According to PBEsol, a substitutional O impurity at the N site in Ba1 Ca2 N1 Sb1 [P4/mmm] (O doping level: 12.5%) (remark: doubtful) has a total spin moment per cell of 0.000 Bohr magnetons and a max. atomic spin moment m_s of 0.000 Bohr magnetons.